crystal, space group, system, method, remark, result
TaAu4, I4/m, -, hybrid DFT (HSE06), -, electronic DOS in a window of about ±0.2 eV centered on the Fermi energy 0.509 states/eV per atom
TiMoInC, P-6m2, -, r²SCAN+SOC, -, electronic DOS in a window of about ±0.2 eV centered on the Fermi energy 0.462 states/eV per atom
VPtS3Te, P3m1, -, r²SCAN+rVV10, -, electronic DOS in a window of about ±0.2 eV centered on the Fermi energy 0.337 states/eV per atom; spin polarisation of the electronic states near the Fermi level 77.87 %; highest spin moment of any atom 1.455 Bohr magnetons
Cu2ZnSiO4, I-4, -, MGGAC, -, electronic DOS in a window of about ±0.2 eV centered on the Fermi energy 0.548 states/eV per atom
YNbSn, P4/nmm, -, DFT (PBEsol), -, "electronic DOS in a window of about ±0.2 eV centered on the Fermi energy 1.094 states/eV per atom; Drude ħω_p (rms average over x, y and z) 3.262 eV; ħω_p,ab 3.378 eV; unscreened plasma frequency along c 3.016 eV; direction-averaged ρλ 12.30 10⁻¹⁶ Ω m²; ab-plane ρ × λ 12.14 10⁻¹⁶ Ω m²"
VNiC, P-62m, -, hybrid DFT (HSE06), -, electronic DOS in a window of about ±0.2 eV centered on the Fermi energy 0.110 states/eV per atom; spin polarisation of the electronic states near the Fermi level 12.47 %; highest spin moment of any atom 1.040 Bohr magnetons
TiAg, Pm-3m, -, DFT (PBEsol), -, electronic DOS in a window of about ±0.2 eV centered on the Fermi energy 0.964 states/eV per atom; Fermi velocity averaged over the Fermi surface 2.866 10⁵ m/s; spin polarisation of the electronic states near the Fermi level -0.64 %; highest spin moment of any atom 0.678 Bohr magnetons
IrO2, P42/mnm, +3.38% shear strain between [100] and [001], optB88-vdW, -, electronic DOS in a window of about ±0.2 eV centered on the Fermi energy 0.507 states/eV per atom; energy relative to the unstrained structure 3.956 meV per atom; shearing stress (τ) 3.571 GPa
TiNb2Cr, P4/mmm, on the lattice of TiV2Cr, DFT (PBEsol), -, electronic DOS in a window of about ±0.2 eV centered on the Fermi energy 1.183 states/eV per atom; Fermi velocity averaged over the Fermi surface 4.345 10⁵ m/s
ordered Sn0.5Ge0.5, P-6m2, "+1.5% uniaxial strain along [0001], other dimensions held", r²SCAN+SOC, -, electronic DOS in a window of about ±0.2 eV centered on the Fermi energy 0.030 states/eV per atom; energy relative to the unstrained structure 2.457 meV per atom; uniaxial tensile stress (negative in compression) 1.797 GPa
NbNi5, Cmmm, -, MGGAC, -, electronic DOS in a window of about ±0.2 eV centered on the Fermi energy 0.822 states/eV per atom
VWRhPd, Pmmm, -, DFT (LDA), -, electronic DOS in a window of about ±0.2 eV centered on the Fermi energy 0.594 states/eV per atom; Fermi velocity averaged over the Fermi surface 5.341 10⁵ m/s
CoTeI, Pmmn, -, hybrid DFT (HSE06), -, electronic DOS in a window of about ±0.2 eV centered on the Fermi energy 0.207 states/eV per atom
Fe2Ga2S5, P-3m1, +1.2% uniaxial strain along [11-20], DFT (r2SCAN), "not the ground state; doubtful: the run may have ended in a false, metastable or unconverged electronic or spin state", electronic DOS in a window of about ±0.2 eV centered on the Fermi energy 0.600 states/eV per atom; spin polarisation of the electronic states near the Fermi level -99.80 %
Sr2IrPdN2, Pmmm, -, SCAN+rVV10, -, electronic DOS in a window of about ±0.2 eV centered on the Fermi energy 0.333 states/eV per atom
BaSrGaGe, Amm2, -, DFT (r2SCAN), -, "electronic DOS in a window of about ±0.2 eV centered on the Fermi energy 0.460 states/eV per atom; Fermi velocity averaged over the Fermi surface 3.013 10⁵ m/s; Drude ħω_p (rms average over x, y and z) 1.998 eV; direction-averaged ρλ 43.38 10⁻¹⁶ Ω m²"